At the r2SCAN on PBEsol geometries level, amorphous Mo36Si54N10 (melt-quenched) (remark: a learned potential made the glass) shows a N(EF) of 0.38 states/(eV atom).
According to r2SCAN on PBEsol geometries, randomly distributed Al_Si substitutional defects in NiSi (nickel silicide) (Pnma) (6.2 defects per 100 lattice sites, i.e. 12% of the Si sublattice) has a density of states at the Fermi level of 0.23 states/(eV atom).
According to PBEsol + non-self-consistent spin-orbit coupling on rescaled r2SCAN geometries, an isolated [110] wire in vacuum, 1.28 nm in diameter, of intermetallic Al3Hf (I4/mmm) (D0_22, 42-atom repeat unit (Al31Hf11)) has a density of states at the Fermi level of 0.580 states/(eV atom).
At the r2SCAN on PBEsol geometries level, amorphous Ti54Si36O10 (a-Ti54Si36O10) (quenched from the melt) (remark: a learned potential made the glass) shows a N(EF) of 0.63 states/(eV atom).
According to DFT (PBEsol), randomly placed Al atoms on Y sites in YAl (Cmcm) (6.2 per 100 lattice sites, or 12% of the Y sites) (remark: even the perfect host changes shape in PBEsol, so it may not keep this structure; the lattice partly rebuilt itself on relaxing; a cell changed shape, which a film might not allow) has a density of states at the Fermi level of 0.86 states/(eV atom).
According to RPBE on rescaled r2SCAN geometries, a self-supporting film (orientation (001), thickness 3.08 nm) of Pt2Si (platinum silicide) (I4/mmm) (21 atomic planes thick, silicon outermost on each side) has a density of states at the Fermi level of 0.253 states/(eV atom).
At the r2SCAN on PBEsol geometries level, amorphous Ti24W36N40 (a-Ti24W36N40) (quenched from the melt) (remark: its elements have begun to separate, so it may depend on the cell's size; a learned potential made the glass) shows a N(EF) of 0.41 states/(eV atom).
At the DFT (r2SCAN) level, a self-supporting film (orientation (11-20), thickness 0.84 nm) of intermetallic Pd2Al3 (P-3m1) (4-layer slab) shows a density of states at the Fermi level of 0.353 states/(eV atom).
According to r2SCAN on PBEsol geometries, randomly placed W atoms on Al sites in CuAl2 (I4/mcm) (6.2 per 100 lattice sites, or 9% of the Al sites) has a density of states at the Fermi level of 0.34 states/(eV atom).
At the DFT (PBEsol) level, randomly distributed W_Al substitutional defects in intermetallic NiAl (Pm-3m) (6.1 defects per 100 lattice sites, i.e. 12% of the Al sublattice) shows a density of states at the Fermi level of 0.48 states/(eV atom).
At the r2SCAN on PBEsol geometries level, a random distribution of V on the Ti sublattice of TiSi2 (titanium silicide) (Fddd) (11.9 defects per 100 lattice sites, i.e. 36% of the Ti sublattice) shows a density of states at the Fermi level of 0.22 states/(eV atom).
At the LDA on PBEsol geometries level, randomly distributed F_N substitutional defects in ZrN (zirconium nitride) (Fm-3m) (2.9 defects per 100 lattice sites, i.e. 6% of the N sublattice) shows a density of states at the Fermi level of 0.33 states/(eV atom).
According to DFT (r2SCAN), a self-supporting film (orientation (0001), thickness 1.34 nm) of Re (P63/mmc) (6-layer slab) has a density of states at the Fermi level of 0.633 states/(eV atom).
According to RPBE on rescaled r2SCAN geometries, an isolated [100] wire in vacuum, 2.04 nm in diameter, of Ir (Fm-3m) (88 atoms per unit cell) has a density of states at the Fermi level of 1.20 states/(eV atom).
According to DFT (PBEsol), randomly distributed F_Co substitutional defects in CoSi2 (cobalt silicide) (Fm-3m) (5.8 defects per 100 lattice sites, i.e. 17% of the Co sublattice) (remark: many defects may have changed form on relaxing; not fully relaxed) has a density of states at the Fermi level of 0.23 states/(eV atom).
According to DFT (PBEsol), randomly placed Pt atoms on W sites in W (Im-3m) (12.0 per 100 lattice sites) has a density of states at the Fermi level of 0.64 states/(eV atom).
At the r2SCAN on PBEsol geometries level, amorphous Ta54Si36N10 (a-Ta54Si36N10) (quenched from the melt) (remark: a learned potential made the glass) shows a N(EF) of 0.44 states/(eV atom).
According to PBEsol + non-self-consistent spin-orbit coupling on rescaled r2SCAN geometries, an isolated [2-1-10] wire in vacuum, 0.58 nm in diameter, of intermetallic Pt2Al3 (P-3m1) (7 atoms per unit cell, composition Al4Pt3) (remark: functionals differ widely on its moments) has a density of states at the Fermi level of 0.741 states/(eV atom).
According to DFT (r2SCAN), an isolated [100] wire in vacuum, 0.56 nm in diameter, of intermetallic TiAl (P4/mmm) (hkl referred to the four-atom cell, 6 atoms/period (Al3Ti3)) (remark: magnetic here, unlike the bulk, perhaps spuriously; functionals differ widely on its moments; another spin state competes) has a density of states at the Fermi level of 0.177 states/(eV atom).
According to LDA on PBEsol geometries, randomly placed Cl atoms on Al sites in Ru2Al3 (I4/mmm) (6.0 per 100 lattice sites, or 10% of the Al sites) has a density of states at the Fermi level of 0.23 states/(eV atom).
At the PBEsol on rescaled r2SCAN geometries level, an isolated [100] wire in vacuum, 0.76 nm in diameter, of TaC (tantalum carbide) (Fm-3m) (18 atoms per unit cell, composition Ta9C9) shows a density of states at the Fermi level of 0.254 states/(eV atom).
At the PBEsol + non-self-consistent spin-orbit coupling on rescaled r2SCAN geometries level, a free-standing 0.93 nm thick (010) film of RhSi (Pnma) (6 atomic layers) shows a density of states at the Fermi level of 0.365 states/(eV atom).
According to RPBE on rescaled r2SCAN geometries, a self-supporting film (orientation (110), thickness 1.7 nm) of intermetallic AuAl2 (Fm-3m) (8-layer slab) has a density of states at the Fermi level of 0.348 states/(eV atom).
According to r2SCAN on PBEsol geometries, randomly distributed W_Rh substitutional defects in Rh (Fm-3m) (2.9 defects per 100 lattice sites) has a density of states at the Fermi level of 1.1 states/(eV atom).